Simulation summary

PdNiGe2 (palladium nickel germanide) (P4mm, no. 99)
functional: MACE-MPA-0 (machine-learned potential)
ΔEf: -0.25 eV atom⁻¹

orthorhombic FeS2, (001) biaxial strain, ε = +1%
functional: r²SCAN
harmonic average of the effective mass of holes over crystal directions: 0.802 m_e
strain-induced change in total energy: 2.879 meV per atom
mean biaxial stress (tension positive): 3.559 GPa